First-principles data

compound  space group  method  result
C₁₄H₁₄Cu₂I₂N₄  P1̄  r2SCAN+rVV10  n(Cu 3d) per atom summed over filled states 9.7; band center ε_3d − E_VBM of occupied Cu states -1.03 eV; n(C 2p) per atom summed over filled states 2.6; band center ε_2p − E_VBM of occupied C states -6.28 eV; n(N 2p) per atom summed over filled states 3.4; band center ε_2p − E_VBM of occupied N states -5.81 eV
LaSc₂Zr  R3m  r2SCAN meta-GGA  n(Zr 4d) per atom summed over filled states 3.1; barycentre of the filled part of the Zr 4d band referenced to the Fermi energy -1.15 eV
TiRh₅Si  P4/mmm  r2SCAN meta-GGA  n(Ti 3d) per atom summed over filled states 2.7; barycentre of the filled part of the Ti 3d band referenced to the Fermi energy -2.21 eV; n(Rh 4d) per atom summed over filled states 8.3; barycentre of the filled part of the Rh 4d band referenced to the Fermi energy -2.72 eV; n(Si 3p) per atom summed over filled states 2.7; barycentre of the filled part of the Si 3p band referenced to the Fermi energy -4.13 eV
CoGeON  P4/mmm  r2SCAN meta-GGA  n(O 2p) per atom summed over filled states 5.1; barycentre of the filled part of the O 2p band referenced to the Fermi energy -5.98 eV; n(N 2p) per atom summed over filled states 4.2; barycentre of the filled part of the N 2p band referenced to the Fermi energy -5.39 eV
C₂H₁₀Cl₂N₂  P2₁/c  r2SCAN+rVV10  n(C 2p) per atom summed over filled states 2.9; band center ε_2p − E_VBM of occupied C states -5.20 eV; n(H 1s) per atom summed over filled states 0.6; band center ε_1s − E_VBM of occupied H states -6.00 eV; n(N 2p) per atom summed over filled states 3.9; band center ε_2p − E_VBM of occupied N states -7.15 eV
Ba2CoUO6  Fm-3m  r2SCAN+U  n(U 5f) per atom summed over filled states 2.5; band center ε_5f − E_VBM of occupied U states -2.52 eV; n(O 2p) per atom summed over filled states 4.9; band center ε_2p − E_VBM of occupied O states -2.67 eV
Nb2GeB  P63/mmc  r2SCAN meta-GGA  n(B 2p) per atom summed over filled states 2.4; barycentre of the filled part of the B 2p band referenced to the Fermi energy -2.94 eV
RbHIF7  P-1  r2SCAN meta-GGA  n(Rb 4p) per atom summed over filled states 6.0; band center ε_4p − E_VBM of occupied Rb states -7.14 eV; n(H 1s) per atom summed over filled states 0.3; band center ε_1s − E_VBM of occupied H states -5.47 eV; n(I 5p) per atom summed over filled states 1.8; band center ε_5p − E_VBM of occupied I states -6.06 eV
Cs₂InV₂F₇  I4/mmm  r2SCAN+U  n(V 3d) per atom summed over filled states 3.4; band center ε_3d − E_VBM of occupied V states -0.72 eV; n(F 2p) per atom summed over filled states 5.7; band center ε_2p − E_VBM of occupied F states -5.69 eV
K₄Zn₂GeSi  Amm2  r2SCAN meta-GGA  n(K 3p) per atom summed over filled states 6.0; band center ε_3p − E_VBM of occupied K states -15.35 eV; n(Zn 3d) per atom summed over filled states 10; band center ε_3d − E_VBM of occupied Zn states -7.16 eV; n(Ge 4s) per atom summed over filled states 1.7; band center ε_4s − E_VBM of occupied Ge states -7.65 eV
La₂Co₂Cu  Immm  r2SCAN meta-GGA  n(Cu 3d) per atom summed over filled states 9.7; barycentre of the filled part of the Cu 3d band referenced to the Fermi energy -3.37 eV
Li₅Cu(PO₄)(P₂O₇)  P1̄  r2SCAN+U  n(Cu 3d) per atom summed over filled states 9.2; band center ε_3d − E_VBM of occupied Cu states -3.46 eV; n(P 3p) per atom summed over filled states 1.1; band center ε_3p − E_VBM of occupied P states -5.25 eV; n(O 2p) per atom summed over filled states 5.1; band center ε_2p − E_VBM of occupied O states -2.99 eV
Rb₂CmNb₂O₇  Cmcm  r2SCAN meta-GGA  n(Rb 4p) per atom summed over filled states 5.9; barycentre of the filled part of the Rb 4p band referenced to the Fermi energy -13.13 eV; Cm 6d PDOS per atom integrated over occupied states 1.1; centroid of the occupied Cm 6d PDOS (EF = 0) -6.46 eV; Cm 5f PDOS per atom integrated over occupied states 7.1; centroid of the occupied Cm 5f PDOS (EF = 0) -4.44 eV
SrRh₂Ge₂  I4/mmm  r2SCAN meta-GGA  n(Rh 4d) per atom summed over filled states 8.4; barycentre of the filled part of the Rh 4d band referenced to the Fermi energy -3.01 eV; n(Ge 4s) per atom summed over filled states 1.5; barycentre of the filled part of the Ge 4s band referenced to the Fermi energy -9.16 eV; n(Ge 4p) per atom summed over filled states 2.9; barycentre of the filled part of the Ge 4p band referenced to the Fermi energy -3.50 eV
Y₂Ga₂Sn  P4/mbm  r2SCAN meta-GGA  n(Y 4d) per atom summed over filled states 2.1; barycentre of the filled part of the Y 4d band referenced to the Fermi energy -2.20 eV; n(Ga 4s) per atom summed over filled states 1.1; barycentre of the filled part of the Ga 4s band referenced to the Fermi energy -6.77 eV; n(Ga 4p) per atom summed over filled states 2.3; barycentre of the filled part of the Ga 4p band referenced to the Fermi energy -2.80 eV
FePd₄CuGa₂  P4/mmm  r2SCAN meta-GGA  n(Fe 3d) per atom summed over filled states 6.5; barycentre of the filled part of the Fe 3d band referenced to the Fermi energy -3.41 eV; n(Pd 4d) per atom summed over filled states 9.3; barycentre of the filled part of the Pd 4d band referenced to the Fermi energy -3.59 eV; n(Cu 3d) per atom summed over filled states 9.8; barycentre of the filled part of the Cu 3d band referenced to the Fermi energy -2.53 eV
PuRhHg  Cmcm  r2SCAN meta-GGA  n(Pu 6d) per atom summed over filled states 2.5; barycentre of the filled part of the Pu 6d band referenced to the Fermi energy -2.69 eV; n(Pu 5f) per atom summed over filled states 5.3; barycentre of the filled part of the Pu 5f band referenced to the Fermi energy -1.23 eV; n(Rh 4d) per atom summed over filled states 8.3; barycentre of the filled part of the Rh 4d band referenced to the Fermi energy -2.59 eV
AgV₂(P₂O₇)₂  P1̄  r2SCAN+U  n(Ag 4d) per atom summed over filled states 9.9; band center ε_4d − E_VBM of occupied Ag states -1.80 eV; n(V 3d) per atom summed over filled states 3.0; band center ε_3d − E_VBM of occupied V states -3.44 eV; n(P 3p) per atom summed over filled states 1.1; band center ε_3p − E_VBM of occupied P states -7.14 eV
K₅HCl₄  R3̄m  r2SCAN+rVV10  n(K 3p) per atom summed over filled states 6.0; band center ε_3p − E_VBM of occupied K states -12.73 eV; n(H 1s) per atom summed over filled states 1.6; band center ε_1s − E_VBM of occupied H states -0.17 eV; n(Cl 3p) per atom summed over filled states 5.8; band center ε_3p − E_VBM of occupied Cl states -2.36 eV
YbPt(CO₃)₂  P1̄  r2SCAN meta-GGA  n(Yb 5d) per atom summed over filled states 0.8; barycentre of the filled part of the Yb 5d band referenced to the Fermi energy -7.33 eV; n(Yb 4f) per atom summed over filled states 13.7; barycentre of the filled part of the Yb 4f band referenced to the Fermi energy -0.60 eV; n(Pt 5d) per atom summed over filled states 8.4; barycentre of the filled part of the Pt 5d band referenced to the Fermi energy -3.31 eV
LiMgAlH₆  P4₂nm  r2SCAN meta-GGA  n(Al 3p) per atom summed over filled states 2.0; band center ε_3p − E_VBM of occupied Al states -2.95 eV; n(H 1s) per atom summed over filled states 1.4; band center ε_1s − E_VBM of occupied H states -2.13 eV
Mg8In2Sb  C2/m  r2SCAN meta-GGA  n(In 5s) per atom summed over filled states 1.6; barycentre of the filled part of the In 5s band referenced to the Fermi energy -5.55 eV; n(In 5p) per atom summed over filled states 3.3; barycentre of the filled part of the In 5p band referenced to the Fermi energy -2.76 eV; n(Sb 5s) per atom summed over filled states 1.9; barycentre of the filled part of the Sb 5s band referenced to the Fermi energy -9.82 eV
Zr8C3ON3  R-3m  r2SCAN meta-GGA  n(N 2p) per atom summed over filled states 4.2; barycentre of the filled part of the N 2p band referenced to the Fermi energy -4.89 eV
AcCoAsO₆  C2  r2SCAN+U  n(Co 3d) per atom summed over filled states 6.9; band center ε_3d − E_VBM of occupied Co states -3.23 eV; n(Ac 6d) per atom summed over filled states 0.9; band center ε_6d − E_VBM of occupied Ac states -2.99 eV; n(Ac 5f) per atom summed over filled states 0.4; band center ε_5f − E_VBM of occupied Ac states -2.33 eV
ScCoCuAl  F4̄3m  r2SCAN meta-GGA  n(Al 3p) per atom summed over filled states 2.8; barycentre of the filled part of the Al 3p band referenced to the Fermi energy -3.05 eV
Ta₂Nb₄Au₃C₃  C2/c  r2SCAN meta-GGA  n(C 2p) per atom summed over filled states 3.2; barycentre of the filled part of the C 2p band referenced to the Fermi energy -4.77 eV
KZnCrCl₆  P3̄1c  r2SCAN+U+rVV10  n(K 3p) per atom summed over filled states 6.0; band center ε_3p − E_VBM of occupied K states -11.35 eV; n(Zn 3d) per atom summed over filled states 10; band center ε_3d − E_VBM of occupied Zn states -4.90 eV; n(Cr 3d) per atom summed over filled states 4.4; band center ε_3d − E_VBM of occupied Cr states -1.89 eV
Ce₃CBi  Pm3̄m  r2SCAN meta-GGA  n(Ce 5d) per atom summed over filled states 2.1; n(Ce 4f) per atom summed over filled states 1.2; barycentre of the filled part of the Ce 4f band referenced to the Fermi energy -0.55 eV; n(C 2p) per atom summed over filled states 3.0; barycentre of the filled part of the C 2p band referenced to the Fermi energy -2.26 eV; n(Bi 6s) per atom summed over filled states 1.6
Ba₂ScTaSe₆  Fm3̄m  r2SCAN+rVV10  n(Ba 5p) per atom summed over filled states 6.0; band center ε_5p − E_VBM of occupied Ba states -13.50 eV; n(Sc 3d) per atom summed over filled states 1.8; n(Ta 5d) per atom summed over filled states 3.7; n(Se 4p) per atom summed over filled states 4.9; band center ε_4p − E_VBM of occupied Se states -2.65 eV
BaZnO2  Pnma  r2SCAN meta-GGA  n(Ba 5p) per atom summed over filled states 5.9; band center ε_5p − E_VBM of occupied Ba states -10.76 eV; n(Zn 3d) per atom summed over filled states 9.9; band center ε_3d − E_VBM of occupied Zn states -4.80 eV; n(O 2p) per atom summed over filled states 5.4; band center ε_2p − E_VBM of occupied O states -1.57 eV
Nb₂PtAu  I4/mmm  r2SCAN meta-GGA  n(Nb 4d) per atom summed over filled states 4.3; barycentre of the filled part of the Nb 4d band referenced to the Fermi energy -2.48 eV; n(Pt 5d) per atom summed over filled states 8.9; barycentre of the filled part of the Pt 5d band referenced to the Fermi energy -3.97 eV; n(Au 5d) per atom summed over filled states 9.4; barycentre of the filled part of the Au 5d band referenced to the Fermi energy -5.72 eV
Ti₅TaNb₆  Cmmm  r2SCAN meta-GGA  n(Ti 3d) per atom summed over filled states 2.8; barycentre of the filled part of the Ti 3d band referenced to the Fermi energy -1.24 eV; n(Ta 5d) per atom summed over filled states 4.1; barycentre of the filled part of the Ta 5d band referenced to the Fermi energy -1.70 eV; n(Nb 4d) per atom summed over filled states 4.4; barycentre of the filled part of the Nb 4d band referenced to the Fermi energy -1.61 eV